Computed values

## In$_2$La$_2$Sc (C2/m, #12)
r²SCAN results
site-projected magnetic moment of Sc: -0.05 μB

## Ge$_2$Rh$_5$Sc$_2$Sn (P4/mbm, #127)
r²SCAN results
CIELAB lightness L*: 76
a* value: 2
b* value: 4
chroma (C*$_{ab}$): 5